First-principles data

* PbSi5C3Ge3 [P3m1], +2.25% uniaxial strain along [1-100]: MACE-MPA-0 (machine-learned potential) energy relative to the unstrained cell 2.483 meV/atom, uniaxial stress, positive in tension 2.073 GPa
* TaNbO₅ [I4mm, no. 107], under 2 GPa pressure: DFT (PBE) lattice constant a 5.267 Å, lattice constant c 9.545 Å, density 4.437 g/cm³, mean distance to the nearest neighbour 1.907 Å, shortest distance from O to its first shell of neighbours 1.884 Å, longest distance from O to its first shell of neighbours 1.934 Å
* TiIrSi₂ [P2₁/m, no. 11]: DFT (PBEsol) volume 14 Å³ per atom
* high quartz (silicon dioxide): DFT (PBE) (remark: doubtful: it includes the strain energy of another functional's geometry) formation energy -2.8 eV per atom [experimental value: SiO2 (α): formation enthalpy -910.7 kJ/mol (single crystal, 298.15 K, calorimetry)]